Computed values

Ti5Te (Cmmm) by PBEsol (remark: without LO-TO splitting) -> maximum zone-center phonon frequency (no LO-TO splitting) 271 cm^-1
TaCoCuAl (F-43m) by PBEsol (remark: without LO-TO splitting) -> maximum zone-center phonon frequency (no LO-TO splitting) 303 cm^-1
CuPtZr4 (P4/mmm, tetragonal) by MACE-MPA-0 (machine-learned potential) (remark: without LO-TO splitting) -> maximum zone-center phonon frequency (no LO-TO splitting) 213 cm^-1
SrCoO6At (P312) by PBEsol (remark: without LO-TO splitting) -> maximum zone-center phonon frequency (no LO-TO splitting) 640 cm^-1
In4Rh2IrBa (R-3m, rhombohedral) by PBEsol (remark: without LO-TO splitting) -> maximum zone-center phonon frequency (no LO-TO splitting) 194 cm^-1
Cu8Ti (I4/mmm, tetragonal) by PET-OMAD-S (machine-learned potential) (remark: without LO-TO splitting) -> maximum zone-center phonon frequency (no LO-TO splitting) 264 cm^-1
PdNi3 (C2/m) by PET-OMat-S (machine-learned potential) (remark: without LO-TO splitting) -> maximum zone-center phonon frequency (no LO-TO splitting) 277 cm^-1
NiFe2Te2 (Ibam, orthorhombic) by rVV10 (remark: without LO-TO splitting) -> maximum zone-center phonon frequency (no LO-TO splitting) 362 cm^-1
As3Se4 (R-3m, rhombohedral) by rVV10 (remark: without LO-TO splitting) -> maximum zone-center phonon frequency (no LO-TO splitting) 197 cm^-1
Al5Ni2Ti (I4/mmm, tetragonal) by PET-OMat-S (machine-learned potential) (remark: without LO-TO splitting) -> maximum zone-center phonon frequency (no LO-TO splitting) 359 cm^-1
GaAg3Au3 (P63/m, hexagonal) by PET-OMat-S (machine-learned potential) (remark: without LO-TO splitting) -> maximum zone-center phonon frequency (no LO-TO splitting) 149 cm^-1
ordered Mg0.25Cd0.75S0.25Te0.75 (R3m, rhombohedral) by PET-OMat-S (machine-learned potential) (remark: without LO-TO splitting) -> maximum zone-center phonon frequency (no LO-TO splitting) 271 cm^-1